Crystal	Case	Method	Remark	Result
single Ta atom on free-standing monolayer 1H-MoTe₂ with a single Mo vacancy	-	RPBE on r2SCAN+rVV10 geometries	not checked against measurements; leaving the opening costs more	permeation barrier across the sheet, referenced to the lowest-energy site 7.23 eV
gaseous SiF2(NH3)	name: amminedifluorosilicon	B2GP-PLYP-D3(BJ)//ωB97X-D3(BJ)	not checked against measurements; the ion is at best metastable	VDE (anion optimizes to a loose complex of fragments) 0.73 eV
gas-phase dissociative ionization e⁻ + BMe2(OtBu) → BMe2⁺ + OtBu + 2 e⁻	-	PBE0-D3(BJ)//ωB97X-D3(BJ)	not checked against measurements	thermodynamic threshold (T = 0 K) 11.62 eV
amorphous In-Zn mixed oxide with a molar In-to-Zn ratio of 1:5	O atom (bonded to 1 In and 3 Zn; 3.25 Å from the defect) at an O vacancy holding one H (charge +1; as H on metal; the missing O was bonded to 4 Zn; nearest metals Zn at 2.0 Å, Zn at 2.1 Å, Zn at 2.2 Å, Zn at 2.6 Å and Zn at 3.6 Å)	HSE06 on r2SCAN geometries	such values missed their lab check; a learned potential made the glass; includes a lasting rearrangement of the glass	NQCC C_Q for ¹⁷O 3.40 MHz